Simulation summary

rev-vdW-DF2 gives atomic H adsorbed on Ni-terminated δ-Ni2Si(100) (axes b < a < c) precovered with 7.6 H per nm² (surface cell area 1.05 nm²) a minimum adsorbate–surface H–Ni distance of 1.58 Å and a minimum adsorbate–surface H–Si distance of 1.70 Å.